the aqueous conversion of [Ta(C3H2O4)(C3H3O4)(OH)3]⁻ (distorted octahedral, singlet, ligand bound by 3 carboxyl O, protonated at carboxyl O) to [Ta(C3H2O4)2(OH)2]⁻ (octahedral, singlet, ligand bound by 4 carboxyl O) (balanced by liquid water; ligand, in any protonation state: malonate) was studied in r²SCAN-D4/SMD//B3LYP-D4 with no outer waters (remark: not checked against measurements), where its standard free energy change ΔG° at 25 °C equals -13.2 kJ/mol. Within PBE0-D3(BJ)/SMD//B3LYP-D4 with no outer waters, the aqueous conversion of [Sn(C2H3O2)(OH)(H2O)] (distorted trigonal pyramidal, singlet, ligand bound by 1 carboxyl O) to [Sn(C2H3O2)(OH)(H2O)] (seesaw, singlet, ligand bound by 2 carboxyl O) (ligand, in any protonation state: acetate) (remark: not checked against measurements) is found to have a standard free energy change ΔG° at 25 °C of 1.9 kJ/mol. the aqueous conversion of [Ce(C6H5O7)(OH)(H2O)4]⁻ (distorted dodecahedral, doublet, ligand bound by 1 alcohol OH and 2 carboxyl O, protonated at coordinated alcohol O) to [Ce(C6H5O7)(OH)(H2O)2]⁻ (octahedral, doublet, ligand bound by 1 alcohol OH and 2 carboxyl O, protonated at coordinated alcohol O) (balanced by liquid water; ligand, in any protonation state: citrate) was studied in ωB97M-V/SMD//B3LYP-D4 with no outer waters (remark: not checked against measurements), where its standard free energy change ΔG° at 25 °C equals -0.4 kJ/mol. Within ωB97M-V/SMD//B3LYP-D4 with no outer waters, the aqueous conversion of [Mo(C2H3O2)(OH)3(H2O)2] (distorted octahedral, triplet, ligand bound by 1 carboxyl O) to [Mo(C2H3O2)(OH)3(H2O)] (trigonal bipyramidal, triplet, ligand bound by 1 carboxyl O) (balanced by liquid water; ligand, in any protonation state: acetate) (remark: not checked against measurements) is found to have a standard free energy change ΔG° at 25 °C of 0.0 kJ/mol. the aqueous conversion of [Sn(C2H4NO2)(OH)(H2O)] (distorted seesaw, singlet, ligand bound by 1 amine N and 1 carboxyl O) to [Sn(C2H4NO2)(OH)] (trigonal pyramidal, singlet, ligand bound by 1 amine N and 1 carboxyl O) (balanced by liquid water; ligand, in any protonation state: glycinate) was studied in r²SCAN-D4/SMD//B3LYP-D4 with no outer waters (remark: not checked against measurements), where its standard free energy change ΔG° at 25 °C equals -4.7 kJ/mol. Within ωB97M-V/SMD//B3LYP-D4 with no outer waters, the aqueous conversion of [WO(C2H4NO2)(OH)2(H2O)] (distorted octahedral, doublet, ligand bound by 1 amine N and 1 carboxyl O) to [WO(C2H4NO2)(OH)2] (square pyramidal, doublet, ligand bound by 1 amine N and 1 carboxyl O) (balanced by liquid water; ligand, in any protonation state: glycinate) (remark: not checked against measurements) is found to have a standard free energy change ΔG° at 25 °C of -3.7 kJ/mol. the aqueous conversion of [AsO2(H3SiO4)2]⁻ (tetrahedral, singlet, ligand bound by 2 O, protonated at O ×6) to [AsO(H3SiO4)2(OH)2]⁻ (trigonal bipyramidal, singlet, ligand bound by 2 O, protonated at O ×6) (balanced by liquid water; ligand, in any protonation state: silicate) was studied in ωB97M-V/SMD//B3LYP-D4 with no outer waters (remark: not checked against measurements), where its standard free energy change ΔG° at 25 °C equals 25.8 kJ/mol. the aqueous conversion of [Sn(C6H4O2)(OH)3(H2O)]⁻ (octahedral, singlet, ligand bound by 2 phenolic O) to [Sn(C6H4O2)(OH)3]⁻ (trigonal bipyramidal, singlet, ligand bound by 2 phenolic O) (balanced by liquid water; ligand, in any protonation state: catecholate) was studied in PBE0-D3(BJ)/SMD//B3LYP-D4 with no outer waters (remark: not checked against measurements), where its standard free energy change ΔG° at 25 °C equals -1.2 kJ/mol. the aqueous conversion of [Co(H2PO4)3(H2O)3]⁻ (octahedral, quartet, ligand bound by 3 phosphoryl O, protonated at phosphoryl O ×6) to [Co(H2PO4)3(H2O)2]⁻ (trigonal bipyramidal, quartet, ligand bound by 3 phosphoryl O, protonated at phosphoryl O ×6) (balanced by liquid water; ligand, in any protonation state: phosphate) was studied in PBE0-D3(BJ)/SMD//B3LYP-D4 with no outer waters (remark: not checked against measurements), where its standard free energy change ΔG° at 25 °C equals 11.4 kJ/mol. Within r²SCAN-D4/SMD//B3LYP-D4 with no outer waters, the aqueous conversion of [Sc(C6H4O2)2(H2O)2]⁻ (distorted octahedral, singlet, ligand bound by 4 phenolic O) to [Sc(C6H4O2)2(H2O)3]⁻ (octahedral, singlet, ligand bound by 3 phenolic O) (balanced by liquid water; ligand, in any protonation state: catecholate) (remark: not checked against measurements) is found to have a standard free energy change ΔG° at 25 °C of 24.3 kJ/mol. the aqueous conversion of [In(C6H18N4)(H2O)2]³⁺ (distorted octahedral, singlet, ligand bound by 4 amine N) to [In(C6H18N4)(H2O)3]³⁺ (capped trigonal prismatic, singlet, ligand bound by 4 amine N) (balanced by liquid water; ligand, in any protonation state: triethylenetetramine) was studied in r²SCAN-D4/SMD//B3LYP-D4 with no outer waters (remark: not checked against measurements), where its standard free energy change ΔG° at 25 °C equals 8.0 kJ/mol. the aqueous conversion of [Ce(C2O4)2(OH)(H2O)2]²⁻ (distorted capped trigonal prismatic, doublet, ligand bound by 4 carboxyl O) to [Ce(C2O4)2(OH)(H2O)]²⁻ (trigonal prismatic, doublet, ligand bound by 4 carboxyl O) (balanced by liquid water; ligand, in any protonation state: oxalate) was studied in r²SCAN-D4/SMD//B3LYP-D4 with no outer waters (remark: not checked against measurements; Ce's f orbital was held fixed, which can move it by several kJ/mol), where its standard free energy change ΔG° at 25 °C equals -7.1 kJ/mol. Within LC-ωPBE-D3(BJ)/SMD//B3LYP-D4 with no outer waters, the aqueous conversion of [Ca(H2SiO4)(H2O)6] (capped octahedral, singlet, ligand bound by 1 O, protonated at O ×2) to [Ca(H3SiO4)(OH)(H2O)5] (pentagonal bipyramidal, singlet, ligand bound by 1 O, protonated at O ×3) (balanced by liquid water; ligand, in any protonation state: silicate) (remark: not checked against measurements) is found to have a standard free energy change ΔG° at 25 °C of 3.2 kJ/mol. the aqueous conversion of [Al(C2H4NO2)(H2O)4]²⁺ (octahedral, singlet, ligand bound by 1 amine N and 1 carboxyl O) to [Al(C2H5NO2)(OH)(H2O)4]²⁺ (octahedral, singlet, ligand bound by 1 carboxyl O, protonated at amine N) (balanced by liquid water; ligand, in any protonation state: glycinate) was studied in ωB97M-V/SMD//B3LYP-D4 with no outer waters (remark: not checked against measurements), where its standard free energy change ΔG° at 25 °C equals 2.6 kJ/mol. Within ωB97M-V/SMD//B3LYP-D4 with 12 explicit outer waters and a learned potential's vibrations, the aqueous conversion of [Ce(C2H4NO2)2(OH)(H2O)3] (dodecahedral, doublet, ligand bound by 2 amine N and 2 carboxyl O) to [Ce(C2H4NO2)2(OH)(H2O)3] (pentagonal bipyramidal, doublet, ligand bound by 1 amine N and 2 carboxyl O) (ligand, in any protonation state: glycinate) (remark: not checked against measurements; unsure by about 10 kJ/mol) is found to have a standard free energy change ΔG° at 25 °C of 13.0 kJ/mol. the aqueous conversion of [Zr(C6H12NO3)(OH)(H2O)] (distorted octahedral, singlet, ligand bound by 3 alcohol O and 1 amine N) to [Zr(C6H13NO3)(OH)2] (octahedral, singlet, ligand bound by 2 alcohol O, 1 alcohol OH and 1 amine N, protonated at coordinated alcohol O) (balanced by liquid water; ligand, in any protonation state: triethanolamine) was studied in LC-ωPBE-D3(BJ)/SMD//B3LYP-D4 with no outer waters (remark: not checked against measurements), where its standard free energy change ΔG° at 25 °C equals -8.6 kJ/mol. the aqueous conversion of [Te(H3SiO4)(OH)3] (seesaw, singlet, ligand bound by 1 O, protonated at O ×3) to [TeO(H3SiO4)(OH)(H2O)2] (square pyramidal, singlet, ligand bound by 1 O, protonated at O ×3) (balanced by liquid water; ligand, in any protonation state: silicate) was studied in r²SCAN-D4/SMD//B3LYP-D4 with no outer waters (remark: not checked against measurements), where its standard free energy change ΔG° at 25 °C equals 14.3 kJ/mol. Within LC-ωPBE-D3(BJ)/SMD//B3LYP-D4 with no outer waters, the aqueous conversion of [Y(C3H3O4)(H2O)7]²⁺ (square antiprismatic, singlet, ligand bound by 1 carboxyl O, protonated at carboxyl O) to [Y(C3H3O4)(H2O)6]²⁺ (capped octahedral, singlet, ligand bound by 1 carboxyl O, protonated at carboxyl O) (balanced by liquid water; ligand, in any protonation state: malonate) (remark: not checked against measurements) is found to have a standard free energy change ΔG° at 25 °C of 4.7 kJ/mol. the aqueous conversion of [WO(C6H4O2)2(OH)]⁻ (octahedral, singlet, ligand bound by 4 phenolic O) to [WO2(C6H4O2)(C6H5O2)(H2O)]⁻ (octahedral, singlet, ligand bound by 3 phenolic O, protonated at phenolic O) (balanced by liquid water; ligand, in any protonation state: catecholate) was studied in ωB97M-V/SMD//B3LYP-D4 with 12 explicit outer waters and a learned potential's vibrations (remark: not checked against measurements; unsure by about 10 kJ/mol), where its standard free energy change ΔG° at 25 °C equals 2.0 kJ/mol. the aqueous conversion of [Ge(C4H5O5)(OH)3] (tetrahedral, singlet, ligand bound by 1 alcohol O, protonated at carboxyl O ×2) to [Ge(C4H4O5)(OH)2(H2O)2] (octahedral, singlet, ligand bound by 1 alcohol O and 1 carboxyl O, protonated at carboxyl O) (balanced by liquid water; ligand, in any protonation state: L-malate) was studied in r²SCAN-D4/SMD//B3LYP-D4 with no outer waters (remark: not checked against measurements), where its standard free energy change ΔG° at 25 °C equals 12.5 kJ/mol. the aqueous conversion of [Cu(NO3)3]²⁻ (distorted trigonal planar, singlet, ligand bound by 3 O) to [Cu(NO3)3(H2O)]²⁻ (tetrahedral, singlet, ligand bound by 3 O) (balanced by liquid water; ligand, in any protonation state: nitrate) was studied in ωB97M-V/SMD//B3LYP-D4 with no outer waters (remark: not checked against measurements), where its standard free energy change ΔG° at 25 °C equals 7.1 kJ/mol. Within ωB97M-V/SMD//B3LYP-D4 with 12 explicit outer waters and a learned potential's vibrations, the aqueous conversion of [WO(C7H4O3)(OH)2(H2O)] (octahedral, singlet, ligand bound by 1 carboxyl O and 1 phenolic O) to [WO2(C7H5O3)(OH)(H2O)] (octahedral, singlet, ligand bound by 1 carboxyl O and 1 phenolic O, protonated at carboxyl O) (balanced by liquid water; ligand, in any protonation state: salicylate) (remark: not checked against measurements; unsure by about 10 kJ/mol) is found to have a standard free energy change ΔG° at 25 °C of 14.0 kJ/mol. Within ωB97M-V/SMD//B3LYP-D4 with 12 explicit outer waters and a learned potential's vibrations, the aqueous conversion of [Sr(C2HO4)(H2O)6]⁺ (square antiprismatic, singlet, ligand bound by 2 carboxyl O, protonated at carboxyl O) to [Sr(C2HO4)(H2O)7]⁺ (dodecahedral, singlet, ligand bound by 1 carboxyl O, protonated at carboxyl O) (balanced by liquid water; ligand, in any protonation state: oxalate) (remark: not checked against measurements; unsure by about 10 kJ/mol) is found to have a standard free energy change ΔG° at 25 °C of 9.0 kJ/mol. Within ωB97M-V/SMD//B3LYP-D4 with no outer waters, the aqueous conversion of [V(C6H5O7)(H2O)3] (octahedral, triplet, ligand bound by 1 alcohol O and 2 carboxyl O, protonated at carboxyl O) to [V(C6H5O7)(H2O)4] (capped trigonal prismatic, triplet, ligand bound by 1 alcohol O and 2 carboxyl O, protonated at carboxyl O) (balanced by liquid water; ligand, in any protonation state: citrate) (remark: not checked against measurements) is found to have a standard free energy change ΔG° at 25 °C of 30.7 kJ/mol.